First-principles data

At the BKS (force field) level, alpha-quartz SiO2 shows a relative total energy (P41212 phase taken as zero) of -56.81 meV/atom.

According to DFT-PBEsol, TeO2 (P42/mnm) (remark: doubtful) has a relative total energy (P41212 phase taken as zero) of 202.1 meV/atom.

At the WC level, SnF2 (P42/mnm) (remark: doubtful: it includes the strain energy of another functional's geometry) shows a relative total energy (P41212 phase taken as zero) of 95.90 meV/atom.

According to PET-OMat-S (machine-learned potential), CO2 (P6222) has a relative total energy (P41212 phase taken as zero) of 229.7 meV/atom.

According to PET-OMat-S (machine-learned potential), α-NaFeO2 (remark: not the ground state) has a relative total energy (P41212 phase taken as zero) of -55.74 meV/atom.

At the PET-OMat-S (machine-learned potential) level, HS (Fm-3m) (remark: doubtful: it includes the strain energy of another functional's geometry) shows a relative total energy (P41212 phase taken as zero) of 1225 meV/atom.